PBEsol+D3(BJ) run on BaCaMg4Bi4 in No. 65 (remark: doubtful: it includes the strain energy of another functional's geometry) finished: enthalpy of mixing ΔH_mix from the I4/mmm end members BaMg2Bi2 and CaMg2Bi2 = 4.737 meV per atom